Calculated properties

HSE06-D3(BJ)//r²SCAN+rVV10 predicts that the etch step (*Ge)2(*GeF)GeF + NH3(g) → (*Ge)2(*GeF)Ge(NH2) + HF(g) (NH3 replacing F) on Ge(100)-(2×1), with one F on each dimer atom (1.28 nm² cell) (remark: r2SCAN+rVV10 missed its lab check on barriers; a lower path may exist) has an energy barrier from the adsorbed reactants to the transition state of 0.41 eV, a TS energy relative to isolated reactants of -0.39 eV, an energy barrier for the reverse reaction, starting from an intermediate of 0.21 eV and a maximum energy increase from any state to any later state along the reaction path, counting desorption of 0.95 eV.
harmonic transition-state theory on optB88-vdW//rev-vdW-DF2 gives the surface reaction AlH3Cl* → AlH3* + Cl* over η2-CuAl(001) (Al/Cu termination, b < c < a setting) (remark: the same calculation in rev-vdW-DF2 missed its lab check on barriers; an earlier saddle may be higher) a decadic logarithm of the forward rate coefficient in s⁻¹ at 200 °C of 9.8, a decadic logarithm of the forward rate coefficient in s⁻¹ at 300 °C of 10.3, a decadic logarithm of the forward rate coefficient in s⁻¹ at 400 °C of 10.7 and a 300 °C reverse rate constant per site at unit coverages, log10(k/s⁻¹) of 10.5.
transition-state theory on r²SCAN+rVV10 predicts that the reaction O-H* + WF6 → O-WF5* + HF (first ligand exchange) on 4H-SiC(0001), with one OH on each top Si atom (0.98 nm² cell) (remark: this method missed its lab check on barriers; a lower path may exist; on the hexagonally stacked one of this polytype's two terraces) has a log10 of the gas-surface reaction rate in s⁻¹ per free site at a reactant gas pressure of 1 Torr and 100 °C of -6.4, a log10 of the gas-surface reaction rate in s⁻¹ per free site at a reactant gas pressure of 1 Torr and 200 °C of -5.0, a log10 of the gas-surface reaction rate in s⁻¹ per free site at a reactant gas pressure of 1 Torr and 300 °C of -4.2, a log10 of the gas-surface reaction rate in s⁻¹ per free site at a reactant gas pressure of 1 Torr and 400 °C of -3.5, a log₁₀ of the first-order rate constant for reaction from the adsorbed state, in s⁻¹, at 100 °C of 0.9 and a log₁₀ of the first-order rate constant for reaction from the adsorbed state, in s⁻¹, at 200 °C of 2.9.
rev-vdW-DF2 predicts that the dissociation of adsorbed MoOCl4 into adsorbed MoOCl3 and Cl on the H-covered, Si-terminated Mo3Si(110) surface (14.8 H nm⁻²) (A = 1.35 nm²) (remark: this method missed its lab check on clean surfaces' barriers; the saddle has no imaginary mode on a rigid slab; the layer rearranges into a higher form than its reference, and a lower one may exist; any barrier to entering the layer is left out) has an apparent activation energy relative to the gas-phase reactant of -2.82 eV.
rev-vdW-DF2//r²SCAN+rVV10 gives a neutral Pb atom on Si's site in clean Si(001)-(2×1) with a top layer of Ge (surface supercell of 2.36 nm²) (remark: r2SCAN+rVV10 missed its lab check) a ΔE_seg (L9 → L2), <0 favourable of -0.73 eV, an energy change on moving the atom from the ninth to the third layer, between dimer rows of -0.35 eV, a ΔE(9→3) under a dimer row, negative when favorable of -0.35 eV, a ΔE(9→4) between dimer rows, negative when favorable of -0.25 eV, an E_seg, 9th → 4th layer, under a dimer row (negative if favorable) of -0.06 eV and an energy change on moving the atom from the ninth to the sixth layer of -0.04 eV.
rev-vdW-DF2 on r²SCAN+rVV10 geometries predicts that the reaction Si-CH3 + H2S → Si-SH + CH4 of one molecule with one Si-CH3 bond in Si22C22O33H66 supercell representing low-k OSG (SiCOH) with one terminal methyl per Si (d(Si–C) = 1.84 Å for a single typical bond, Si–O = 1.62, 1.63, 1.63 Å and Si–C = 1.84 Å at the attacked Si, leaving C bound to 3 H and 1 Si at 111°, 111°, 111° to the bond) (remark: not checked against measurements; the glass is a bond-switching model) has an energy of the pre-reaction complex relative to the gas-phase molecule and the bare glass of -0.21 eV.
HSE06 (relaxed in HSE06) gives Cl on O's site in amorphous InGaZnO4 (cooled at 270 K/ps) (mean over sites) (remark: a learned potential made the glass; not checked against measurements; some of its traps are shallow in r2SCAN, and may ionise in a larger cell) a charge-state transition level (+1/-1) under the CBM of -0.49 eV.
harmonic transition-state theory on r²SCAN+rVV10//rev-vdW-DF2 gives MoO2F2(ads) → MoO2F(ads) + F(ads) on Mo(110) at a NH precoverage of 10.7 nm⁻² (A = 1.12 nm²) (remark: the same calculation in rev-vdW-DF2 missed its lab check on clean surfaces' barriers; the layer rearranges into a higher form than its reference, and a lower one may exist; the barrier may be too high, as the path starts above the reactants' lowest state; may be too fast, as any rise to the separated fragments isn't counted) a decadic logarithm of the forward rate coefficient in s⁻¹ at 200 °C of 2.7, a decadic logarithm of the forward rate coefficient in s⁻¹ at 300 °C of 4.5 and a decadic logarithm of the forward rate coefficient in s⁻¹ at 400 °C of 5.8.